| Compound | Space group | Case | Theory | Remark | Defect formation enthalpy ΔH_f [eV] |
|---|---|---|---|---|---|
| Mg2ZnSb2 | No. 156 | neutral Va_Zn center, pure-element reservoirs, 45-atom supercell | HSE | doubtful: it includes the strain energy of another functional's geometry | 1.25 |